First-principles data

Calculations on the intrinsic I_2 fault on the (0001) plane in hexagonal cadmium(II) selenide in P6₃mc with HSE06 on r2SCAN geometries yield a potential energy offset for electrons across the fault, cation-face side minus anion-face side of -0.056 eV. With HSE06 on r2SCAN geometries, we obtain for the (111) coherent twin boundary in cubic aluminium antimonide in F4̄3m (rotation twin, stretched 3% perpendicular to the twin plane, work against the corresponding constant stress counted) a potential energy offset for electrons across the fault, cation-face side minus anion-face side of 0.002 eV. Calculations on the intrinsic stacking fault (ISF) on (111) in cubic indium(III) phosphide in F4̄3m (normal strain of −3% across the plane (negative = compressive), σ_⊥ held at the resulting value and its work included) with LDA on r2SCAN geometries yield a potential energy offset for electrons across the fault, cation-face side minus anion-face side of 0.021 eV. Calculations on the extrinsic-type stacking fault on the (0001) plane of hexagonal indium(III) arsenide in P6₃mc with HSE06 on r2SCAN geometries yield a potential energy offset for electrons across the fault, cation-face side minus anion-face side of -0.038 eV. Calculations on the extrinsic-type stacking fault on the (111) plane of cubic gallium(III) arsenide in F4̄3m with LDA on r2SCAN geometries yield a potential energy offset for electrons across the fault, cation-face side minus anion-face side of -0.007 eV. Calculations on the three-layer twin on (111) in cubic boron monoarsenide in F4̄3m (upper and lower faces combined) with HSE06 on r2SCAN geometries yield a potential energy offset for electrons across the fault, cation-face side minus anion-face side of -0.062 eV. With HSE06 on r2SCAN geometries, we obtain for the intrinsic stacking fault (ISF) on (111) in cubic zinc telluride in F4̄3m (ε_∥ = +2% (biaxial, in-plane, tension positive)) a potential energy offset for electrons across the fault, cation-face side minus anion-face side of -0.005 eV. With HSE06 on r2SCAN geometries, we obtain for the inclusion of four hexagonally stacked layers on (111) in InSb in F-43m (both faces together) (remark: the cell has little or no gap) a potential energy offset for electrons across the fault, cation-face side minus anion-face side of 0.004 eV. With HSE06 on r2SCAN geometries, we obtain for the (111) coherent twin boundary in cubic boron nitride in F4̄3m (ortho-twin, ε_⊥ = −3%, work term at constant σ_⊥ included) a potential energy offset for electrons across the fault, cation-face side minus anion-face side of 0.044 eV. With LDA on r2SCAN geometries, we obtain for the intrinsic stacking fault (ISF) on (111) in cubic gallium(III) antimonide in F4̄3m (biaxially compressed by 2% in the plane) a potential energy offset for electrons across the fault, cation-face side minus anion-face side of -0.028 eV. Calculations on the (111) coherent twin boundary in cubic cadmium(II) telluride in F4̄3m (ortho-twin, ε_∥ = −2% (biaxial)) with PBEsol on r2SCAN geometries yield a potential energy offset for electrons across the fault, cation-face side minus anion-face side of -0.001 eV. With PBEsol on r2SCAN geometries, we obtain for the three-layer twin on (111) in cubic boron monophosphide in F4̄3m (upper and lower faces combined) a potential energy offset for electrons across the fault, cation-face side minus anion-face side of -0.096 eV. With PBEsol on r2SCAN geometries, we obtain for the T2 (I3) stacking fault on (0001) in hexagonal gallium(III) phosphide in P6₃mc a potential energy offset for electrons across the fault, cation-face side minus anion-face side of 0.009 eV. With HSE06 on r2SCAN geometries, we obtain for the (0001) I1 intrinsic stacking fault in hexagonal aluminium nitride in P6₃mc (ε_zz = +3% (z ∥ plane normal), enthalpy at the corresponding fixed σ_zz) a potential energy offset for electrons across the fault, cation-face side minus anion-face side of -0.208 eV. Calculations on the (0001) I1 intrinsic stacking fault in hexagonal cadmium(II) sulfide in P6₃mc (ε_zz = +3% (z ∥ plane normal), enthalpy at the corresponding fixed σ_zz) with HSE06 on r2SCAN geometries yield a potential energy offset for electrons across the fault, cation-face side minus anion-face side of -0.032 eV. With PBEsol on r2SCAN geometries, we obtain for the I1 stacking fault on (0001) in ZnO in P63mc a potential energy offset for electrons across the fault, cation-face side minus anion-face side of -0.071 eV. With PBEsol on r2SCAN geometries, we obtain for the intrinsic stacking fault (ISF) on (111) in cubic zinc(II) selenide in F4̄3m (normal strain of −3% across the plane (negative = compressive), σ_⊥ held at the resulting value and its work included) a potential energy offset for electrons across the fault, cation-face side minus anion-face side of 0.013 eV. With LDA on r2SCAN geometries, we obtain for the I1 stacking fault on (0001) in BeO in P63mc (under 3% compressive strain along the plane's normal, counting the work against that constant stress) a potential energy offset for electrons across the fault, cation-face side minus anion-face side of -0.185 eV. With LDA on r2SCAN geometries, we obtain for the inclusion of four cubically stacked layers on (0001) in InN in P63mc (both faces together) a potential energy offset for electrons across the fault, cation-face side minus anion-face side of -0.330 eV. With HSE06 on r2SCAN geometries, we obtain for the coherent twin boundary on (111) in SiC in F-43m (a rotation twin, under 2% tensile biaxial strain in the plane) a potential energy offset for electrons across the fault, cation-face side minus anion-face side of 0.148 eV. Calculations on the intrinsic I_2 fault on the (0001) plane in hexagonal gallium(III) nitride in P6₃mc (ε_∥ = +2% (biaxial, in-plane, tension positive)) with LDA on r2SCAN geometries yield a potential energy offset for electrons across the fault, cation-face side minus anion-face side of -0.241 eV.